At the DFT-LDA level, a (10-11) film of MgZr2 (about 14 Å thick, with Cd for the outermost Mg) shows a DOS near E_F (about ±0.2 eV) of 0.940 states/eV per atom.

At the N12 level, tetragonal TiRh8 (I4/mmm, No. 139) shows a DOS near E_F (about ±0.2 eV) of 1.308 states/eV per atom.

According to HSE06 hybrid DFT, the (11-20) surface of rhombohedral PtNi2Si4 (R-3m, No. 166) (5.5 Å thick) (remark: doubtful) has a DOS near E_F (about ±0.2 eV) of 0.182 states/eV per atom.

At the r2SCAN+SOC level, the (110) surface of tetragonal CuSnSb2 (I-42d, No. 122) (4.3 Å thick) (remark: doubtful) shows a DOS near E_F (about ±0.2 eV) of 0.594 states/eV per atom.

At the DFT (PBEsol) level, rhombohedral calcium iridate (R-3, No. 148) shows a DOS near E_F (about ±0.2 eV) of 0.677 states/eV per atom, a spin polarization near the Fermi level of -16.87 % and a maximum atom-resolved spin moment of 0.327 μB.

According to BEEF-vdW, MgGa5 (C2/m) has a DOS near E_F (about ±0.2 eV) of 0.351 states/eV per atom.

At the HSE06 hybrid DFT level, a (11-20) film of Ni2AgIn2 (about 9 Å thick, with Au for the outermost Ag) (remark: doubtful) shows a DOS near E_F (about ±0.2 eV) of 0.418 states/eV per atom.

At the DFT-LDA level, the (001) surface of orthorhombic Au2Ag3 (Immm, No. 71) (21.5 Å thick) shows a DOS near E_F (about ±0.2 eV) of 0.266 states/eV per atom.

At the r2SCAN meta-GGA level, the (110) surface of VAu3 (P4/nmm) (6.6 Å film) (remark: doubtful) shows a DOS near E_F (about ±0.2 eV) of 0.485 states/eV per atom, a spin polarization near the Fermi level of 3.35 % and a maximum atom-resolved spin moment of 2.159 μB.

According to r2SCAN+D3(BJ), an isolated sheet of monoclinic ZrVSe4 (P2/m, No. 10) (1 ML) has a DOS near E_F (about ±0.2 eV) of 0.284 states/eV per atom, a spin polarization near the Fermi level of 66.41 % and a maximum atom-resolved spin moment of 1.431 μB.

At the vdW-DF-C09 level, the (110) surface of tetragonal TaNiAl2 (P4/mmm, No. 123) (6.0 Å thick) shows a DOS near E_F (about ±0.2 eV) of 0.656 states/eV per atom.

According to HSEsol, the (110) surface of V2Pt3 (I4/mmm) (5.7 Å film) has a DOS near E_F (about ±0.2 eV) of 0.869 states/eV per atom.

At the r2SCAN meta-GGA level, a slab model of the (110) surface of Ti3Co2Cu (roughly 8 Å in thickness, outermost Co sites occupied by Ir) shows a DOS near E_F (about ±0.2 eV) of 0.783 states/eV per atom, a spin polarization near the Fermi level of 20.49 % and a maximum atom-resolved spin moment of 1.479 μB.

At the DFT (PBEsol) level, the (100) surface of Fe3RhPd2 (Cmmm) (7.5 Å film) shows a DOS near E_F (about ±0.2 eV) of 1.066 states/eV per atom, a spin polarization near the Fermi level of -53.19 % and a maximum atom-resolved spin moment of 3.075 μB.

According to DFT (PBEsol), a slab model of the (11-20) surface of Sc4Pt2CuZn (~9 Å thick ({110} of the parent cubic lattice)) has a DOS near E_F (about ±0.2 eV) of 0.876 states/eV per atom.

According to MS-PBEl, the (100) surface of NiBi (Cmcm) (3.7 Å film) (remark: doubtful) has a DOS near E_F (about ±0.2 eV) of 0.666 states/eV per atom.

According to r2SCAN-L, the (100) surface of Mg7Zn2Al2 (C2/m) (10.6 Å film) has a DOS near E_F (about ±0.2 eV) of 0.425 states/eV per atom.

According to LDA (VWN), the (100) surface of monoclinic Co3Ni8 (C2/m, No. 12) (7.5 Å thick) has a DOS near E_F (about ±0.2 eV) of 1.380 states/eV per atom, a spin polarization near the Fermi level of -74.64 % and a maximum atom-resolved spin moment of 1.818 μB.

At the r2SCAN meta-GGA level, the (100) surface of tetragonal TiNi2Al5 (I4/mmm, No. 139) (9.8 Å thick) shows a DOS near E_F (about ±0.2 eV) of 0.438 states/eV per atom.

According to vdW-DF3-opt2, the (110) surface of tetragonal V5CoPt4 (P4/mmm, No. 123) (7.5 Å thick) has a DOS near E_F (about ±0.2 eV) of 1.307 states/eV per atom.

At the MS0 level, the (110) surface of cubic TiVMoPt (F-43m, No. 216) (4.3 Å thick) shows a DOS near E_F (about ±0.2 eV) of 1.024 states/eV per atom.

According to TASK, the (10-11) surface of hexagonal close-packed nickel (9.4 Å thick) has a DOS near E_F (about ±0.2 eV) of 1.711 states/eV per atom, a spin polarization near the Fermi level of -85.25 % and a maximum atom-resolved spin moment of 0.849 μB.

According to mBEEF, the (10-11) surface of rhombohedral Pd2AuBi4 (R-3m, No. 166) (11.8 Å thick) (remark: doubtful) has a DOS near E_F (about ±0.2 eV) of 0.309 states/eV per atom.

According to DFT (PBEsol), the (110) surface of tetragonal Au4Si (I-42m, No. 121) (8.0 Å thick) has a DOS near E_F (about ±0.2 eV) of 0.205 states/eV per atom.